{"formula": "cubic rhodium aluminide (RhAl)", "sg": "Pm3̄m, no. 221", "case": "free-standing (100) nanofilm (thickness 0.45 nm), 3 atomic planes, both outermost planes Al, [010] transport at 300 K, from projections onto atom-centered spheres", "xc": "r2SCAN meta-GGA", "remark": "the relaxation wasn't fully converged; magnetic here, unlike the bulk, perhaps spuriously; functionals differ widely on its moments", "relative contribution of atomic layer 1 from the top (aluminum) to the ballistic conductance [%]": 16.9, "relative contribution of atomic layer 2 from the top (rhodium) to the ballistic conductance [%]": 66.2}
{"formula": "Si(100)-p(2×2) (clean, buckled dimers)", "case": "Cl atom (bonded to S, and to Si of the surface; one of 2 alike) of intact adsorbed SOCl2, θ = 0.85 nm⁻²", "xc": "r2SCAN on r2SCAN+rVV10 geometries", "remark": "at best metastable, as a reacted form is lower; a bond of the surface opens", "Bader atomic charge q(Cl) in the electronic ground state [e]": -0.58, "difference between the highest and lowest initial-state Cl 2p3/2 shifts of like atoms [eV]": 0.15}
{"formula": "β-carborundum", "case": "Zr substitutional on C, charge state 0, optimized geometry with off-center Zr, similar to an interstitial-vacancy complex", "xc": "r2SCAN + T-matrix and Boltzmann transport", "remark": "this method missed its lab check; may not be converged in the phonon mesh; rough, as it's largely extrapolated to long waves", "lattice thermal conductivity at 300 K for a defect concentration of 1 × 10²¹ cm⁻³ [W/(m K)]": 46.9}
{"formula": "amorphous phase of In-Ga-Zn-O with 3:2:1 cation stoichiometry", "case": "Ga atom (bonded to 4 O at 1.81 to 1.87 Å), quenched structure 1, no defects", "xc": "r2SCAN meta-GGA", "remark": "such values missed their lab check; a learned potential made the glass", "nuclear quadrupole coupling constant C_Q of ⁷¹Ga [MHz]": -15.5, "quadrupolar asymmetry parameter ηQ": 0.60}
{"formula": "amorphous Al2O3 with 7.2 OH per nm²", "case": "O atom (bonded to H and S; donating an H bond to O) of intact adsorbed MeSO3H, coverage 0.90 per nm²", "xc": "r2SCAN on r2SCAN+rVV10 geometries", "remark": "one small patch, and a learned potential made the glass; the surface is metastable, as it has a lower form; at best metastable, as a reacted form is lower", "Bader atomic charge q(O) in the electronic ground state [e]": -1.33, "Q_Bader of O (final state, incl. core-hole charge) [e]": -0.75, "increase in the adsorbate's Bader electron population with the core hole (an overestimate of the charge transfer)": 0.12}
{"formula": "orthorhombic YCoAl₂", "sg": "Cmcm, no. 63", "case": "at the r2SCAN equilibrium geometry, lattice constants ordered a < c < b", "xc": "r2SCAN + Boltzmann transport with a constant mean free path", "remark": "this method missed its lab check", "ordinary RH at 295 K (H ∥ a, low-field limit, negative if electron-like) [×10⁻¹⁰ m³/C]": -2.88, "low-field Hall coefficient R0 for H ∥ b at T = 295 K [×10⁻¹⁰ m³/C]": 1.33, "normal Hall coefficient at 295 K in a weak magnetic field parallel to c (negative for n-type conduction) [×10⁻¹⁰ m³/C]": -1.81, "directional mean of the ordinary Hall coefficient for ωcτ ≪ 1 at 295 K (RH < 0 for electrons) [×10⁻¹⁰ m³/C]": -1.12}
{"formula": "a shorted capacitor of polar (Pca21) Hf0.5Zr0.5O2 (111) between Ru(0001) electrodes", "case": "6 cation planes thick, ordered alloy, hcp Ru strained to fit the film, abrupt single-domain model, polarization counted from cubic fluorite, with 1/4 O removed for each outermost cation at its top interface, polarized toward the top interface", "xc": "PBEsol on r2SCAN+rVV10 geometries", "remark": "not checked against measurements", "through-thickness electric field in the film (positive along P, negative against it) [MV/cm]": 0.4}
{"formula": "cubic scandium trialuminide (Al₃Sc)", "sg": "Pm3̄m, no. 221", "case": "free-standing (100) nanofilm (thickness 0.61 nm), 3 atomic layers, symmetric Al termination", "xc": "PBEsol on rescaled r2SCAN geometries", "electronic density of states at the Fermi energy, N(EF) [states/(eV atom)]": 0.640}
{"formula": "the gas-phase dissociation ZrHCl3 → ZrCl3 + H", "xc": "ωB97M-V//ωB97X-D3(BJ)", "remark": "not checked against measurements", "energy required to break the bond at T = 0 K [eV]": 2.91}
{"formula": "gas-phase reaction [Pb(NH2)2]2 → 2 Pb(NH2)2", "xc": "ωB97M(2)//PBE0-D3(BJ)", "remark": "not checked against measurements", "heat of dissociation at 298 K [kJ/mol]": 150.2}
{"formula": "amorphous SiO₂ with 4.1 OH/nm²", "case": "reaction O-H* + GeH4 → O-GeH3* + H2, in-plane cell area 1.45 nm², pressure of the gas 10 Pa", "xc": "transition-state theory on r2SCAN+rVV10", "remark": "not checked against measurements; one patch of a glass that a learned potential made; the slab has a lower form", "log10 of the prefactor of desorption of the gaseous product in s⁻¹ at 250 °C": 12.7, "log10(k_des/s⁻¹) of the gaseous product at 250 °C": 13.0}
{"formula": "Al(CH₃)₃ on Br-precovered Mo(110) (5.3 Br/nm²)", "case": "surface cell area 1.12 nm²", "xc": "rev-vdW-DF2", "remark": "the layer rearranges into a higher form than its reference, and a lower one may exist; an adsorbed state may be short-lived", "shortest interfacial Al–Mo bond, adsorbate Al to surface Mo [Å]": 2.70, "shortest interfacial C–Mo bond, adsorbate C to surface Mo [Å]": 2.42, "maximum Al–C bond distance in the adsorbate [Å]": 2.07}